DFT results

In substituting for Ga (site 3 of 3) in Ga3AlNP3 (Pmm2) (1 in 12) was studied in GGA-PBEsol, where its substitutional energy equals 0.8 eV.

Within vdW-DF-cx, Hf substituting for Zr in YZrZn (Cmcm) (1 in 12) (remark: doubtful: it includes the strain energy of another functional's geometry) is found to have a substitutional energy of 0.1 eV.

Pb substituting for Sb in La2Ni4SbAs3 (P-4m2) (1 in 4) was studied in r2SCAN+SOC (remark: doubtful: it includes the strain energy of another functional's geometry), where its substitutional energy equals 1.0 eV.

Within PET-OMAD-S (machine-learned potential), a silicon atom occupying a tin lattice site in cubic SnCu$_4$Au (F$\bar{4}$3m, cubic) (1 in 4) is found to have a substitutional energy of 0.5 eV.